Calculated properties

With ωB97M-V//r2SCAN+rVV10, we obtain for the reaction O-SiH2(NEt2)* + O → O-SiH(NEt2)* + OH (hydrogen abstraction by a radical; following O-H* + SiH2(NEt2)2 → O-SiH2(NEt2)* + HNEt2; the grafted Si is bonded to one O of the surface) on silanol-terminated SiO2(101) in the α-cristobalite structure, αOH = 4.9 OH/nm² (single silanols only) (1.63 nm² supercell) (remark: not checked against measurements) an adsorption energy of the reactant before it reacts (negative values mean binding) of -0.13 eV and a reaction energy after desorption of the gaseous product, relative to the separated reactants of -0.29 eV.
With ωB97X-D3(BJ), we obtain for gaseous TaCl4(NEt2)⁻ (doublet, anion of: tetrachloro(diethylamido)tantalum) a largest Cl–Ta–N bond angle of 110 deg.